Calculated properties

alpha-alumina, calcium-yttrium pair (Ca_{Al}–Y_{Al}), charge 0, spin 1/2, about C1 symmetry, nucleus: O with 2 Al at 1.84 to 1.91 Å, 1 Y at 2.10 Å and 1 Ca at 2.23 Å, 2.26 Å from the atom with the most spin by r2SCAN on HSE06 geometries (remark: the sign means little, as η is near 1) => CQ(¹⁷O) 4.58 MHz
monoclinic hafnium oxide in P2₁/c, tungsten-yttrium pair (W_{Hf}–Y_{Hf}), charge 0, spin 1/2, about C1 symmetry, nucleus: O with 1 W at 1.96 Å, 1 Hf at 2.04 Å and 1 Y at 2.19 Å, 1.96 Å from the atom with the most spin by r2SCAN on HSE06 geometries => CQ(¹⁷O) -2.93 MHz, ∫(ρ↑ − ρ↓) dV over the atom's Voronoi cell 0.027 electrons
HfZrO4 in Pc, Ga on Hf's site next to Y on Hf's site, polar orthorhombic phase, Hf and Zr in alternate (001) planes, charge -1, spin 1/2, about C1 symmetry, nucleus: O with 1 Zr at 2.06 Å, 1 Hf at 2.10 Å and 1 Y at 2.15 Å, 2.92 Å from the atom with the most spin by r2SCAN on HSE06 geometries (remark: a lower, rearranged state exists) => CQ(¹⁷O) 1.48 MHz, ∫(ρ↑ − ρ↓) dV over the atom's Voronoi cell 0.027 electrons
monoclinic zirconia in P2₁/c, chlorine-niobium pair (Cl_{O}–Nb_{Zr}), charge 0, spin 1, on the O site with 3 Zr at a mean 2.09 Å, about C1 symmetry, nucleus: O with 3 Zr at 2.14 to 2.22 Å and 1 Nb at 2.18 Å, 2.18 Å from the atom with the most spin by r2SCAN on HSE06 geometries => CQ(¹⁷O) 0.58 MHz, ∫(ρ↑ − ρ↓) dV over the atom's Voronoi cell 0.065 electrons
bixbyite yttrium oxide, aluminum-calcium pair (Al_{Y}–Ca_{Y}), charge 0, spin 1/2, on the Y site with 6 O at a mean 2.28 Å and the Y site with 6 O at a mean 2.28 Å, about C1 symmetry, nucleus: O with 4 Y at 2.23 to 2.35 Å, 2.81 Å from the atom with the most spin by r2SCAN on HSE06 geometries (remark: a lower, rearranged state exists) => CQ(¹⁷O) 1.06 MHz, ∫(ρ↑ − ρ↓) dV over the atom's Voronoi cell 0.060 electrons